{"compound": "La₃NbO₄Se₂F₂", "space_group": "Pnma", "method": "DFT-r2SCAN", "first-neighbor distance r(Nb–O) [Å]": 1.81, "first-neighbor distance r(La–F) [Å]": 2.41, "first-neighbor distance r(La–O) [Å]": 2.51, "first-neighbor distance r(Nb–Se) [Å]": 2.98, "first-neighbor distance r(La–Se) [Å]": 3.06}
{"compound": "(110)-oriented bcc Cr surface", "system": "terminated by Cr over Cr", "method": "DFT-r2SCAN", "specific surface energy [J/m²]": 2.79, "measured": "Cr (Im-3m): mean surface energy 2.3 J/m² (solid-vapor, at the melting point)"}
{"compound": "(103)-oriented Bi₂O₂Se surface", "space_group": "I4/mmm", "system": "terminated by O over Bi", "method": "DFT-r2SCAN", "direction-averaged surface stress (tensile positive) [N/m]": -0.3}
{"compound": "Ba₂Hf₃O₈", "space_group": "C2/m", "system": "La(Ba)", "method": "r²SCAN with HSE06 band edges", "remark": "further charges may be stable", "no. of unpaired electrons for defect charge +1": 0.00, "no. of unpaired electrons for defect charge 0": 1}
{"compound": "matlockite-type SrClF", "system": "S(F)", "method": "r²SCAN with HSE06 band edges", "luminescence band width at 300 K for capture of an electron by the defect with charge 0 [eV]": 0.59}
{"compound": "La₂Ti₂SiO₉", "space_group": "C2/m", "system": "V(Ti), site 4g at 0 0.24 0", "method": "r²SCAN with HSE06 band edges", "E(3+/2+) - E_VBM [eV]": 0.21, "E_CBM - E(3+/2+) [eV]": 4.05, "E(2+/1+) - E_VBM [eV]": 1.03, "E_CBM - E(2+/1+) [eV]": 3.22, "E(1+/1-) - E_VBM [eV]": 1.35, "E_CBM - E(1+/1-) [eV]": 2.90}
{"compound": "molybdenite (MoS₂)", "space_group": "P6₃/mmc", "system": "Cl(S)-V(S) complex", "method": "DFT-HSE06", "remark": "Cl_S–v_S(+1) has its parts in two layers", "E(1+/0) - E_VBM [eV]": 0.22, "E_CBM - E(1+/0) [eV]": 1.21}
{"compound": "ilmenite-type CuVO3", "space_group": "R-3", "system": "interstitial V, in the growth that favours it most", "method": "r²SCAN with HSE06 band edges", "remark": "further charges may be stable", "defect formation energy of the -1 charge state for EF at the valence band edge [eV]": 4.65, "defect formation energy of the -2 charge state for EF at the valence band edge [eV]": 5.95, "defect formation energy of the -3 charge state for EF at the valence band edge [eV]": 6.99}